HSE06 ΔSCF on r2SCAN geometries gives F_{O}–C_{O} in monoclinic Ga₂O₃ (charge -1, on the O site with 4 Ga at 1.87 to 2.07 Å and the O site with 3 Ga at 1.84 to 1.94 Å, atom: F with 3 Ga at 1.84 to 2.36 Å, part of the defect) (remark: such values missed their lab check, which had only other elements) a core-level F 1s binding-energy shift (relative to F on O's site at charge +1) of -1.53 eV. r2SCAN-D4//ωB97X-D3(BJ) predicts that gaseous Te(SH)2 (name: bis(sulfanyl)tellurium) (remark: not checked against measurements) has a vertical ionization energy of 8.68 eV, an adiabatic ionization energy of 8.16 eV, an adiabatic electron affinity of 1.58 eV and an anion vertical detachment energy of 2.58 eV. r2SCAN-D4/SMD//B3LYP-D4 gives the aqueous cleavage of the Hf-O bond of Hf(OH)3-OTi(OH)3 (a cluster model of doped or mixed HfO2) by OH⁻ (3 additional explicit water molecules, 1 M etchant, hydrolysis) (remark: this method missed its lab check; the metal has fewer neighbors than in many solids, so may react far more easily than its film; the metal may hold too few waters; ωB97M-V's barriers on metals are below measured ones; forms with a further bridge, which can be much lower, were left out) a Gibbs energy barrier at 25 °C (largest rise from the reactants or any minimum reached first) of 64.1 kJ/mol and a log10 of the Eyring rate per bond in s⁻¹ (25 °C, 1 mol/L of etchant) of 1.6. binary-encounter-Bethe (BEB) theory on Hartree-Fock orbitals with an ωB97M-V threshold gives gaseous SiCl2(NCO) (name: dichloro(isocyanato)silicon) (remark: not checked against measurements) an electron-impact ionization rate coefficient (Maxwellian electrons, kT = 2 eV) of 2.3e-16 m³/s, an electron-impact ionization rate coefficient (Maxwellian electrons, kT = 3 eV) of 1.9e-15 m³/s, an electron-impact ionization rate coefficient (Maxwellian electrons, kT = 5 eV) of 1.4e-14 m³/s and an electron-impact ionization rate coefficient (Maxwellian electrons, kT = 10 eV) of 7.7e-14 m³/s. RPBE//r2SCAN+rVV10 predicts that the etch step (*Si)SiF3 + H2O(g) → *SiH + SiF3(OH)(g) (H2O breaking the last Si-Si back bond) on H-terminated Si(111) with one H per top-layer Si atom (surface area of 1.15 nm² per cell) (remark: r2SCAN+rVV10 missed its lab check on barriers) has an activation barrier (from the adsorbed state) of 1.64 eV, a transition-state energy (relative to the separated reactants) of 1.68 eV, a reverse barrier (from the adsorbed products) of 2.49 eV and an overall barrier (largest rise from any state to a later one, desorption included) of 1.68 eV. r2SCAN-D4//PBE0-D3(BJ) gives the gas-phase reaction AlMe2(NHMe) → AlHMe2 + HN=CH2 (remark: not checked against measurements; the saddle lies below the separated products) an activation enthalpy at 298 K (one step) of 151.1 kJ/mol. HISS gives interstitial oxygen in amorphous indium zinc oxide (In:Zn = 1:2) (at a site where it rests at charge 0 as a peroxide ion, with O bonded to Zn at 1.97 Å, Zn at 2.08 Å, and O bonded to In at 2.13 Å, In at 2.23 Å, Zn at 2.42 Å, Fermi level at the conduction band minimum, against ½O2) (remark: a learned potential made the glass; not checked against measurements, and a related check on crystals missed; a single hole may be bound too weakly; one site in one model) a formation energy (charge -1) of 0.53 eV. PBEsol on HSE06 geometries gives C_{O} in low quartz (O₂Si) (charge +1, spin 1/2, about C1 symmetry, nucleus: Si with 4 O at 1.59 to 1.67 Å, 2.84 Å from the atom with the most spin) (remark: this charge is never the stable one; the isotropic part lacks core polarization) an isotropic ²⁹Si hyperfine coupling a of 3.37 MHz and an axial ²⁹Si hyperfine coupling b (A∥ = a + 2b) of 0.83 MHz. LAK + Boltzmann transport with a constant mean free path predicts that tetragonal InNi₂Ti₂ (space group P4₂/mnm, No. 136) (r2SCAN-optimized geometry) (remark: the same calculation in r2SCAN missed its lab check; so anisotropic that a polycrystal's value can lie far from the mean) has an ordinary weak-field Hall coefficient at 295 K (negative if electron-like) (field along a) of 4.37 ×10⁻¹⁰ m³/C, an ordinary weak-field Hall coefficient at 295 K (negative if electron-like) (field along c) of 5.34 ×10⁻¹⁰ m³/C and an ordinary weak-field Hall coefficient at 295 K (negative if electron-like) (averaged over directions) of 4.69 ×10⁻¹⁰ m³/C. r2SCAN+rVV10//rev-vdW-DF2 gives the SiH₃Br adsorbate on (021)-oriented C49 TiSi₂ terminated by its Si plane (lattice constants a < c < b) (remark: the same calculation in rev-vdW-DF2 missed its lab check on binding energies; some starts fell apart, so it may be short-lived) a harmonic free energy of adsorption at 10 Pa (200 °C) of 0.87 eV, a harmonic free energy of adsorption at 10 Pa (300 °C) of 1.11 eV and a harmonic free energy of adsorption at 10 Pa (400 °C) of 1.35 eV. r2SCAN-D4/SMD//B3LYP-D4 gives the aqueous cleavage of the Ge-N bond of Ge(OH)3-NH2 (a cluster model of the oxidised surface of a nitride of Ge) by H3PO4 (3 further explicit waters, etchant at 1 mol/L, associative path) (remark: this method missed its lab check) a Gibbs energy barrier at 25 °C (largest rise from the reactants or any minimum reached first) of 45.7 kJ/mol and a log10 of the Eyring rate per bond in s⁻¹ (25 °C, 1 mol/L of etchant) of 4.8. HSE06 on r2SCAN geometries predicts that an O atom (bonded to 1 In and 2 Ga; 3.22 Å from the defect) at interstitial H (charge +1; as a hydroxyl; nearest metals Ga at 2.4 Å, Ga at 2.5 Å, In at 2.6 Å, In at 2.9 Å and In at 3.1 Å) in amorphous In-Ga-O with In:Ga = 1:2 (remark: such values missed their lab check; a learned potential made the glass) has a quadrupole coupling C_Q of ¹⁷O of 4.32 MHz. RPBE at r2SCAN's lattice predicts that Hᵢ–V_{Hf} in orthorhombic HfO₂ (space group Pca2₁, No. 29) (charge -3, C1 symmetry, local vibrational mode: the 2nd highest of 2, a bend or wag of H across its bond to O) has a harmonic wavenumber of 853 cm-1. transition-state theory on rev-vdW-DF2//r2SCAN+rVV10 gives the reaction SiH2(NEt2)2 → SiH(NEt2)2* + H* (SiH2(NEt2)2 = bis(diethylamino)silane) at a full inhibitor layer of (dimethylamino)trimethylsilane (bound by SiMe3(NMe2) → SiC5H14N* + ½ H2; 2.0 per nm²), less one molecule per cell, on clean molybdenum (110) surface (surface cell area 1.54 nm², p = 10 Pa) (remark: not checked against measurements; assumes that the H is carried off; with estimated vibrations) a log10 of the net rate per site in s⁻¹, ignoring competing reactions (150 °C) of 4.3, a log10 of the net rate per site in s⁻¹, ignoring competing reactions (250 °C) of 4.2 and a log10 of the net rate per site in s⁻¹, ignoring competing reactions (350 °C) of 4.2. CCSD(T)//ωB97X-D3(BJ) predicts that the gas-phase dissociative ionization e⁻ + SiH3Me → SiH2Me⁺ + H + 2 e⁻ (remark: not checked against measurements) has a thermochemical threshold energy at 0 K of 11.29 eV. PBE0-D3(BJ) on r2SCAN+rVV10 geometries predicts that the reaction Zn-O + HF → Zn-F + H-O of one molecule with one Zn-O bond in a-InGaZnO₄ (at one 1.97 Å bond picked as typical, with the attacked Zn bonded to 5 O, and the leaving O to 1 Ga, 1 Zn and 1 In at angles of 99° and 126° to the bond) (remark: the same calculation in r2SCAN+rVV10 missed its lab check on reaction energies; a learned potential made the glass; other bonds change too; the search is unsure in glasses with a metal; the molecule falls apart with no barrier; the attacked bond doesn't fully break; includes a lasting rearrangement of the glass) has a reaction energy (from the free gas and the empty glass, negative if favourable) of 0.17 eV.